Task: estimate the PBE result for K2Se5 (P2_12_12_1).
Answer: hole effective mass mh* harmonically averaged over directions 1.542 mₑ